First-principles data

- cubic BiFe3Ti2Sb (space group Fd-3m): DFT (PBEsol) magnetization M 0.00 μB/atom
- orthorhombic MnBaO2 (space group Ima2): DFT (r2SCAN) maximal altermagnetic spin-splitting energy 0.16 eV, average altermagnetic spin splitting 0.024 eV, E(lowest non-altermagnetic order) − E(lowest altermagnetic order) 34.7 meV per magnetic atom